Calculations on intermetallic Fe3Co3Pt2 (Fmmm) with r2SCAN (remark: doubtful: it relaxed to a cell whose proportions differ from the given one's by over 8%) yield an average volume per atom of 12.7 Å^3/atom.
With r2SCAN+rVV10, we obtain for BiZnMgSbN4 (Pc) ((001) plane strained biaxially by -1%) a calculated direct band gap of 1.709 eV.
Calculations on K2AuCuSe2 (C2/m) (+0.75% biaxial strain in the (010) plane) with HSE06 yield a lattice parameter along the a axis of 15.13 Å, a unit cell dimension b of 4.887 Å, a length of lattice vector c of 5.320 Å, a crystallographic density D_x of 4.194 g/cm^3, a mean nearest-neighbor separation of 2.675 Å and a minimum distance from K to its nearest neighbors of 3.360 Å.
Calculations on AlIn4N4Sb (R3m) ((0001) plane strained biaxially by -2%) with r2SCAN yield a strain component in the direction normal to (0001) of 1.436 %.
Calculations on intermetallic Ir3Co4 (Immm) (P = 3 GPa) with PBEsol+DMFT yield a maximum dynamically screened moment of a d shell in the paramagnetic state of 0.457 μB, a maximum equal-time d-shell moment of 1.553 μB and a quasiparticle mass enhancement of 1.587.
With optB88-vdW, we obtain for intermetallic Pt7Cu (Fm-3m) ((001) plane strained biaxially by +1%) a density of states within about 0.2 eV of the Fermi energy of 1.271 states/eV per atom.
Calculations on Bi3SbV4O16 (P2) (+1.6% biaxial strain in the (100) plane) with PET-OMat-S (machine-learned potential) yield a ΔE vs. the undeformed cell of 2.225 meV per atom and a half-trace of the in-plane stress tensor (compression negative) of 1.527 GPa.
With mBEEF, we obtain for TiFeNiAl (F-43m) (remark: doubtful) an average volume per atom of 12.3 Å^3/atom.